| compound | space group | case | functional | remark | result |
|---|---|---|---|---|---|
| amorphous In-Ga oxide (In:Ga = 1:2) | - | O atom (bonded to 1 In and 2 Ga; 2.91 Å from the defect) at an O vacancy (charge 0; the missing O was bonded to 1 In and 3 Ga; nearest metals Ga at 1.6 Å, Ga at 1.7 Å, Ga at 2.3 Å, In at 2.7 Å and Ga at 3.2 Å) | r2SCAN meta-GGA | not checked against measurements; a learned potential made the glass; with the core hole its sign may differ | initial-state oxygen 1s core-electron binding energy minus its mean value in the film without defects -0.40 eV; O 1s binding energy shift in the initial-state approximation, relative to the same atom without the defect -0.16 eV |
| cubic Y2O3 | Ia-3 | H on O's site | DD-RSH-CAM | this charge state isn't settled | shortest H–Y separation, defect charge -3 2.29 angstrom; H displacement from the ideal lattice site, charge state -3 2.32 angstrom |
| wurtzite gallium(III) nitride | - | (F_i + S_N) complex, charge 0, Cs symmetry, local vibrational mode: the 7th highest of 7, mostly of atoms other than the defect's F, in a phonon gap | r2SCAN meta-GGA | - | fraction of the mode's kinetic energy on one S atom 2.35 Å from the defect F atom 0.68; mode kinetic energy fraction on the larger contributor of 2 nearby Ga atoms 0.12; squared amplitude of the normalized mass-weighted eigenvector on a nearby Ga atom (smaller value of 2 such atoms) 0.10; fraction of the mode's kinetic energy localized on the defect's F atom 0.04 |
| aqueous equilibrium [Ge(OH)5]⁻ + C2H5NO2 ⇌ [Ge(C2H3NO2)(OH)3]⁻ + 2 H2O | - | ligand, in any protonation state: acetohydroxamate | LC-ωPBE-D3(BJ)/SMD//B3LYP-D4 with no outer waters | not checked against measurements, and ωB97M-V/SMD's mean absolute error on binding constants is 9.3 log units | logarithmic equilibrium constant log K at 25 °C 5.6 |
| substitutional carbon (C_O) near the interface in an amorphous Al2O3-on-InGaZn4O7 stack, both layers amorphous | - | a-InGaZn4O7 side of interface 1, d = 6.6 Å | r2SCAN meta-GGA | one site in one model; the glass itself may hold the carrier; a nearby site is lower; a lower state of another sort isn't counted; includes a wider rearrangement of the stack; an unsure charge correction; the same calculation in HSE06 missed its lab check | Et − Ev (+6/+4), a-InGaZn4O7 0.97 eV |
| amorphous In-Ga-Zn-O (In:Ga:Zn = 1:4:1) | - | 12 In atoms, defect-free, melt-quenched sample 5 | r2SCAN with semicore states | such values missed their lab check, which had only other elements; a learned potential made the glass | absolute indium-115 quadrupolar coupling C_Q averaged over all indium atoms 245 MHz; mean absolute ¹¹⁵In quadrupolar coupling constant C_Q over the 7 sites coordinated by 5 O atoms 279 MHz; mean absolute ¹¹⁵In quadrupolar coupling constant C_Q over the 4 sites coordinated by 6 O atoms 202 MHz |
| BAs:Zn (F-43m, [Zn] = 2.3×10²¹ cm⁻³, 6.25% of the B sublattice) | - | regularly spaced neutral dopants, constrained to the pristine r2SCAN cell, no SO coupling | r2SCAN meta-GGA | not checked against measurements | shift caused by doping in the lowest of the levels split from the top of the valence band -1.282 eV; spectral weight in the lowest-energy level arising from valence band edge splitting 14 %; energy shift upon doping of the second-lowest component of the split valence band maximum 0.385 eV; weight of the second-lowest split VBM level in the spectral function 82 % |
| gas-phase reaction CpIn + PH3 → In(PH2) + C5H6 | - | - | transition-state theory with Eckart tunneling on CCSD(T)//ωB97X-D3(BJ) | the same calculation in ωB97M-V missed its lab check on rates; its basis overbinds saddles with such heavy atoms, so the barrier is probably too low | common logarithm of the high-pressure limiting rate coefficient in cm³ molecule⁻¹ s⁻¹ at 100 °C -32.9; common logarithm of the high-pressure limiting rate coefficient in cm³ molecule⁻¹ s⁻¹ at 200 °C -28.8; common logarithm of the high-pressure limiting rate coefficient in cm³ molecule⁻¹ s⁻¹ at 300 °C -26.0; common logarithm of the high-pressure limiting rate coefficient in cm³ molecule⁻¹ s⁻¹ at 400 °C -23.9 |
| monoclinic zirconium dioxide | P2_1/c | (Ga_Zr + F_O) complex, lowest-energy configuration for each charge state | r2SCAN meta-GGA | not checked against measurements | min eig(Pij), elastic dipole tensor, q = -2, EF − E_VBM = 0 (positive for expansion) 8.9 eV; intermediate principal value of the elastic dipole tensor (positive = expansive) for charge state -2, Fermi level at the VBM 12.8 eV; largest principal value of the elastic dipole tensor in charge state -2 with the Fermi level at the VBM (positive for lattice expansion) 21.2 eV |
| wurtzite AlN | P63mc | Ga on Al's site next to a vacancy of Al, charge -3 | r2SCAN meta-GGA | - | Bader partial charge q on one nitrogen atom lying 1.3 Å from the defect center -2.09 e; Bader partial charge q on one nitrogen atom lying 2.1 Å from the defect center -2.21 e; ⟨q_Bader⟩ over 2 N atoms at 2.6 Å from the defect centre -2.34 e; ⟨q_Bader⟩ over 4 Al atoms at 2.7 Å from the defect centre 2.41 e; ⟨q_Bader⟩ over 2 N atoms at 3.1 Å from the defect centre -2.25 e; Bader partial charge q on one nitrogen atom lying 3.7 Å from the defect center -2.37 e |
| low-density a-InGaZnO4 model with ρ = 5.24 g·cm⁻³ | - | O atom (neighbours Zn at 1.95 Å (which has 4 O), Zn at 1.96 Å (3 O), Zn at 2.05 Å (3 O), In at 2.13 Å (5 O); 3.35 Å from the defect) at an O vacancy (charge 0; the missing O was bonded to 1 In and 2 Zn; nearest metals Zn at 1.6 Å, In at 1.8 Å, Zn at 2.1 Å, Zn at 3.8 Å and In at 4.0 Å), spectrum broadened by 1 eV, photon energies calibrated using the experimental ZnO peak | LAK with a full core hole on r2SCAN geometries | not checked against measurements; a learned potential made the glass | cross section at the 1st of 4 maxima in the O K-edge NEXAFS spectrum 0.94 Mb; O K-edge absorption cross section at the 2nd of 4 peaks 0.69 Mb; oxygen K-edge X-ray absorption cross section at peak 3 of 4 0.50 Mb; O K-edge XAS intensity at the top of peak 4 of 4 (as a cross section) 0.39 Mb |
| Si-C bond breaking by HF in the water-solvated Si(OH)3-CH3 cluster model of a low-permittivity organosilicate | - | etchant 1 mol dm⁻³, 1 additional explicit solvent water, associative mechanism | DLPNO-CCSD(T)/CBS//B3LYP-D4 plus ωB97M-V/SMD solvation | this method missed its lab check; the change with temperature is unreliable | log10 of the pseudo-first-order Eyring rate constant per bond in s⁻¹ at 80 °C and 1 mol/L etchant -14.4 |
| sinoite (disilicon dinitride oxide) | - | (Al_Si + Al_Si) complex, charge +1, spin 3/2, about C1 symmetry, nucleus: Si with 1 O at 1.61 Å and 3 N at 1.70 to 1.77 Å, 3.51 Å from the atom with the most spin | r2SCAN on HSE06 geometries | - | net unpaired spin inside the atomic Voronoi polyhedron -0.005 electrons |
| Ag (elemental silver) | Fm-3m | P on Ag's site at the coherent twin boundary on (111), with respect to the same site in the bulk | r2SCAN (VASP) | not checked against measurements | site energy at 0.0 Å from the fault center (hexagonal stacking) -0.024 eV; relative energy of the site with local cubic stacking at a distance of 2.4 Å from the middle of the fault -0.015 eV; relative energy of the site with local cubic stacking at a distance of 4.8 Å from the middle of the fault -0.001 eV |
| HfZrO4 (HZO) | Pc | (Y_Hf + N_O) complex, polar orthorhombic phase, Hf and Zr in alternate (001) planes, charge +3, spin 1/2, on the O site with 2 Hf and 1 Zr at a mean 2.11 Å, about C1 symmetry, nucleus: Zr with 6 O at 1.99 to 2.24 Å and 1 N at 2.26 Å, 2.26 Å from the atom with the most spin | HSE06 hybrid DFT | the isotropic part is numerically unsure by about 3 MHz; the isotropic part lacks core polarization | zirconium-91 principal hyperfine coupling (smallest in magnitude) 0.81 MHz; ⁹¹Zr hyperfine interaction tensor eigenvalue of second-largest magnitude 16.9 MHz; ⁹¹Zr hyperfine interaction tensor eigenvalue of greatest magnitude 18.5 MHz |
| decomposition of adsorbed Mo(NH3)(CO)5 to adsorbed Mo(CO)5 and NH3 over the Mo/N-terminated (001) surface of β-Mo2N | - | - | harmonic transition-state theory on RPBE//rev-vdW-DF2 | only an estimate, as no saddle converged; further bonds break past the saddle | log10 of the forward rate constant in s⁻¹ at 200 °C 5.8; log10 of the forward rate constant in s⁻¹ at 300 °C 7.2; log10 of the forward rate constant in s⁻¹ at 400 °C 8.1 |